{"formula": "single Ag impurity in hydrogenated a-SiC with 42% H", "case": "charge state q = +1, arithmetic mean over cells", "xc": "PBEsol on r2SCAN geometries", "remark": "not checked against measurements; the glass is a bond-switching model", "barrier to diffuse 10 Å from its lowest-energy site [eV]": 0.92}
{"formula": "aluminum on gallium's site with extra fluorine near the interface of amorphous SiO2 on amorphous InGaZnO4, model 2", "case": "6.4 Å from interface 1 on the amorphous InGaZnO4 side", "xc": "HSE06", "remark": "one site in one model; the passivant doesn't stay bonded at the defect; includes a wider rearrangement of the stack; this method missed its lab check", "E_t − E_v (+1/-1), a-InGaZnO4 [eV]": 1.35}
{"formula": "MgZnO2, Pmc2₁ phase, with 6.25% of Mg replaced by Zr (1.3 × 10^21 cm^-3)", "case": "chemically ordered alloy, periodic neutral impurities, r2SCAN lattice of the undoped host, spin-orbit coupling neglected", "xc": "HSE06 on r2SCAN geometries", "remark": "not checked against measurements", "change in VBM energy due to doping, with the host atom cores as reference [eV]": -0.089, "valence-band-edge spectral weight after doping [%]": 90, "zirconium character of the valence band edge [%]": 0.2, "doping-induced conduction band edge shift (aligned at the host cores) [eV]": -0.368, "spectral weight retained by the conduction band edge [%]": 98, "Zr character at the bottom of the conduction band [%]": 1.7}
{"formula": "amorphous In2O3", "case": "In atom (bonded to 4 O; 3.77 Å from the defect) at an O vacancy (charge 0; the missing O was bonded to 3 In; nearest metals In at 1.8 Å, In at 2.0 Å, In at 2.6 Å, In at 3.5 Å and In at 3.8 Å)", "xc": "r2SCAN", "remark": "not checked against measurements; a learned potential made the glass; the structure isn't a minimum in HSE06; with the core hole its sign may differ", "initial-state ΔBE(In 1s) vs. the In mean in the defect-free film [eV]": -0.03, "In 1s BE shift (initial state only, same atom, defective minus pristine) [eV]": 0.15}
{"formula": "W", "sg": "Im-3m", "case": "ordered alloy with gallium at a site fraction x = 1/16 on the tungsten sublattice, W15Ga (Pm-3m), neutral cell, [100] uniaxial tension with lateral and shear stresses relaxed", "xc": "r2SCAN", "E_strain at tensile strain ε = 15% [meV atom⁻¹]": 257.5, "E_strain at tensile strain ε = 17.5% [meV atom⁻¹]": 313.7}
{"formula": "gaseous YCl3(py)⁺", "case": "doublet, cation of: trichloro(pyridine)yttrium", "xc": "ωB97X-D3(BJ)", "ZPE correction [eV]": 2.577}
{"formula": "clean Re(0001)", "case": "ordered monolayer of the thiol C12H26S (R-SH → RS* + ½ H2, R = dodecyl), surface density 3.81 molecules per nm², 1 in each cell", "xc": "rev-vdW-DF2", "remark": "this kind of calculation missed its lab check; such changes were mostly too negative", "work function difference (coated minus uncoated) [eV]": -1.74}
{"formula": "one Bi adatom on H/Si(100)-(2×1) with H–Si–Si–H dimers", "xc": "r2SCAN+rVV10", "remark": "this method missed its lab check on metal adatoms", "adsorption energy relative to the free atom (negative = bound) [eV]": -1.783}
{"formula": "amorphous GaZnO_x (Ga/Zn = 5/1)", "case": "O atom (bonded to 3 Ga; 2.83 Å from the defect) at an O vacancy holding one H (charge +1; as H on metal; the missing O was bonded to 3 Ga; nearest metals Ga at 1.8 Å, Ga at 2.3 Å, Ga at 3.1 Å, Zn at 3.1 Å and Ga at 3.5 Å)", "xc": "r2SCAN", "remark": "not checked against measurements; a learned potential made the glass; without the cell's charged background, about 0.2 eV higher per unit of positive charge; with the core hole its sign may differ", "initial-state ΔBE(O 1s) vs. the O mean in the defect-free film [eV]": 0.49, "O 1s BE shift (initial state only, same atom, defective minus pristine) [eV]": -0.09}
{"formula": "α-cristobalite SiO2(101) surface with 4.9 single silanol groups/nm²", "case": "reaction O-WF5* + iPrOH → O-WF4(OiPr)* + HF (co-reactant's ligand exchange; following O-H* + WF6 → O-WF5* + HF; the grafted W is bonded to one O of the surface), calculated in a cell of 1.63 square nanometers", "xc": "transition-state theory on HSE06-D3(BJ)//r2SCAN+rVV10 with a ωB97M-V cluster correction", "remark": "r2SCAN+rVV10 missed its lab check on barriers", "decadic logarithm of the unimolecular rate constant (s⁻¹) for reaction of the adsorbed complex at 300 °C": 3.1, "decadic logarithm of the unimolecular rate constant (s⁻¹) for reaction of the adsorbed complex at 400 °C": 4.4}
{"formula": "GaSe-prototype InS (one layer) over a polar α-In2Se3-prototype In2S3 monolayer", "case": "1×1-on-1×1 cell matching, polar layer strained to fit, polarization pointing away from the InS overlayer (GaSe type) on its sixfold side", "xc": "optB86b-vdW", "remark": "not checked against measurements; this method probably binds layers somewhat too strongly", "interlayer binding energy E_b [meV/Å²]": 19.74}
{"formula": "amorphous Ga-Zn oxide (Ga:Zn = 2:1)", "case": "Zn atom (bonded to 5 O; to 4 O without the defect; 3.95 Å from the defect) at an O vacancy (charge 0; the missing O was bonded to 2 Ga and 2 Zn; nearest metals Ga at 1.6 Å, Ga at 1.8 Å, Zn at 2.5 Å, Zn at 2.6 Å and Zn at 2.8 Å)", "xc": "HSE06 on r2SCAN geometries", "remark": "such values missed their lab check; a learned potential made the glass; the sign means little, as η is near 1", "C_Q(⁶⁷Zn) [MHz]": 20.6}